Computed values

DFT (LDA) predicts that TaNbC (P-1, triclinic) has a DOS near EF (about ±0.4 eV) of 0.412 states/eV per atom.